Calculated properties

According to r2SCAN+rVV10, Sr4Bi2O in I4/mmm has a magnetic moment of 0.00 μB/atom. At the r²SCAN level, Pb8In15GaO40 in Cm shows a magnetic moment of 0.00 μB/atom. According to HSEsol, Cu2HgSnTe2Se2 in C2 has a magnetic moment of 0.00 μB/atom. According to r²SCAN, LaPdCu in P-62m has a magnetic moment of 0.00 μB/atom. At the r²SCAN level, Co4MnS8 in C2/m shows a magnetic moment of 0.25 μB/atom. At the r²SCAN level, L12 Mn3Sb in Pm-3m shows a magnetic moment of 0.79 μB/atom. At the r2SCAN+rVV10 level, BaSrGdNbO6 in P21 (remark: the magnetic order is undecided) shows a magnetic moment of 0.70 μB/atom. At the r2SCAN+rVV10 level, K2SnTe5 in I4/mcm shows a magnetic moment of 0.00 μB/atom. According to r²SCAN, Ti4C3 in Cmmm has a magnetic moment of 0.00 μB/atom. According to r2SCAN+rVV10, BaSn2P2 in R-3m has a magnetic moment of 0.00 μB/atom. According to r²SCAN, AgCd2InSe4 in I-42m has a magnetic moment of 0.00 μB/atom. According to r2SCANh, BiScSe3 in P21/m has a magnetic moment of 0.00 μB/atom. According to OFR2, Ti2Mo in I4/mmm has a magnetic moment of 0.00 μB/atom. According to r2SCAN+rVV10, Ag3Ga in P-6m2 has a magnetic moment of 0.00 μB/atom. According to r²SCAN, BaAu11Zn in C2/m has a magnetic moment of 0.00 μB/atom. At the r2SCAN+rVV10 level, Ba2Ag2HfSe5 in C2/m shows a magnetic moment of 0.00 μB/atom. According to r²SCAN, Zr2B in I4/mcm has a magnetic moment of 0.00 μB/atom. At the HSE06 level, LN-type ZnTiO3 shows a magnetic moment of 0.00 μB/atom. At the r2SCAN+rVV10 level, Pt5S4 in P21/c shows a magnetic moment of 0.00 μB/atom. At the r²SCAN level, Ca3AuSn3 in C2/m shows a magnetic moment of 0.00 μB/atom. At the r²SCAN level, KVMoO6 in Pnma shows a magnetic moment of 0.00 μB/atom. According to r²SCAN, TaMo7 in Immm has a magnetic moment of 0.00 μB/atom. At the r2SCAN+D4 level, ScZrTe4 in P2/m shows a magnetic moment of 0.00 μB/atom. According to r²SCAN, Cu2CdSnTeSe3 in Cm has a magnetic moment of 0.00 μB/atom. At the r2SCAN+U level, TmMn2O5 in Pbam (remark: 4f moments left out) shows a magnetic moment of 0.00 μB/atom. At the r2SCAN+rVV10 level, K2ZnO2 in Ibam shows a magnetic moment of 0.00 μB/atom. At the r2SCAN+rVV10 level, In2TeS2 in R3m shows a magnetic moment of 0.00 μB/atom. At the HSE06 level, LaZn2PN4 in I-42m shows a magnetic moment of 0.00 μB/atom. According to HSE06, Bi2Ga4O9 in Pbam has a magnetic moment of 0.00 μB/atom. According to r2SCAN+U, HfV3O9 in P21/c (remark: the magnetic order is undecided) has a magnetic moment of 0.08 μB/atom. According to r²SCAN, Sc5Re2C7 in Cmmm has a magnetic moment of 0.00 μB/atom. At the HSE06+D3 level, Y12In11AsS36 in Pm shows a magnetic moment of 0.00 μB/atom.